Computed values

compound & space group & case & theory & remark & result \\
\hline
(100)-oriented Si₀.₅Ge₀.₅ with a bare surface (tilted dimers, p(2×2) superstructure) & - & surface Si atom (bonded to 3 Ge, and to Cl of the adsorbate; 0.5 Å below the adsorbate-free surface's top heavy atom) beside reacted BCl3 (split into BCl2 (on Ge) and Cl (on Si)), coverage 0.82 × 10¹⁴ cm⁻² & r2SCAN on r2SCAN+rVV10 geometries & one random arrangement of the alloy; other products may be lower & Bader charge of Si (ground state) 0.91 e; Bader charge of Si (with the core hole, counting its charge) 0.11 e \\
single Ni adatom on Cu(100) with both in-plane lattice constants reduced by 1.5% & - & - & r2SCAN+rVV10 & - & distance to the nearest Cu atom (at its lowest site) 2.36 Å; height above the clean surface's outermost atom (at its lowest site) 1.58 Å; Bader charge (at its lowest site) 0.02 e; magnitude of its Hirshfeld spin moment (at its lowest site) 0.96 μB \\
amorphous In-Ga oxide (In:Ga = 1:5) & - & Ga atom (with a share of the trapped electrons; neighbours O at 1.90, 1.95 and 2.04 Å; nearest metal In at 2.66 Å; 2.61 Å from the defect) at interstitial H (charge -1; as a hydroxyl; nearest metals Ga at 2.4 Å, Ga at 2.6 Å, Ga at 2.7 Å, Ga at 2.7 Å and Ga at 2.8 Å) & r2SCAN ΔSCF & not checked against measurements; a learned potential made the glass; metals trap two of the electrons, and in HSE06 such forms are almost never as stable as charge +1; without the cell's charged background, about 0.2 eV higher per unit of positive charge & core-level Ga 2p binding-energy shift (relative to its element's mean in the defect-free film) -0.11 eV \\
tetragonal W₂N & I4₁/amd & free-standing [110] nanowire (d = 0.78 nm), wire stoichiometry W₁₆N₈, 24 atoms in the 1D unit cell & r²SCAN & partly reconstructed from the ideal cut; magnetic here, unlike the bulk, perhaps spuriously & mean change in bond length on relaxing from the ideal cut 1.5 %; largest distance between nuclei across the wire 7.3 Å \\
β-Si3N4(0001) with 6.0 NH2 and 6.0 NH per nm² & - & etch step (*N)2(*NH)SiF + HCl(g) + NH3(g) → (*N)2SiClF···*NH2 + NH3(g) (HCl adding across the Si-N back bond (to *NH), with NH3 as the proton's relay), 1.50 nm² cell & HSE06-D3(BJ)//r2SCAN+rVV10 with a ωB97M-V cluster correction & r2SCAN+rVV10 missed its lab check on barriers; a higher saddle may lie on the way; a proton is already shared or passed in the adsorbed state; the saddle covers only a later part of the step & activation barrier (from the adsorbed state) 2.96 eV \\
SiH₂I₂ adsorbed on the ScSi (010) face terminated by scandium and silicon (c axis shortest, b axis longest) & - & - & optB88-vdW//rev-vdW-DF2 & the same calculation in rev-vdW-DF2 missed its lab check on binding energies; an adsorbate has partly split; some starts fell apart, so it may be short-lived & harmonic free energy of adsorption at 10 Pa (200 °C) -2.17 eV; harmonic free energy of adsorption at 10 Pa (300 °C) -1.92 eV; harmonic free energy of adsorption at 10 Pa (400 °C) -1.66 eV \\
a-GeSe₂ & - & reaction Se-Se + H2 → Se-H + H-Se of one molecule with one Se-Se bond, chosen typical bond 2.34 Å, attacked Se 1×Se + 1×Ge, leaving Se 1×Se + 1×Ge at 102° to the bond & PBE0-D3(BJ) on r2SCAN+rVV10 geometries & barely checked against measurements; a learned potential made the glass; other bonds change too; probably about 0.2 eV too low, to judge by coupled cluster on molecules & transition-state energy (relative to the free gas and the empty glass) 2.10 eV; activation barrier (from the molecule's lowest state beside the bond) 2.06 eV \\
amorphous InGaO_x (In/Ga = 2/1) & - & O atom (neighbours Ga at 1.87 Å (which has 4 O), Ga at 1.91 Å (4 O), In at 2.33 Å (6 O), In at 2.37 Å (7 O); 3.96 Å from the defect) at an O vacancy (charge 0; the missing O was bonded to 3 In and 1 Ga; nearest metals In at 2.0 Å, In at 2.1 Å, In at 2.1 Å, Ga at 2.3 Å and Ga at 4.0 Å), smeared by 1 eV, energy axis anchored to the peak position measured for ZnO & r2SCAN with half a core hole & such values missed their lab check; a learned potential made the glass; it may ionize in a larger cell & onset of the O K-edge absorption (where the cross-section reaches 0.25 Mb) 532.26 eV; centroid of the O K-edge absorption (over 528 to 548 eV) 539.05 eV; peak energy of the O K-edge absorption (1st of 4 peaks) 534.0 eV; peak energy of the O K-edge absorption (2nd of 4 peaks) 536.8 eV; peak energy of the O K-edge absorption (3rd of 4 peaks) 541.3 eV; peak energy of the O K-edge absorption (4th of 4 peaks) 546.0 eV \\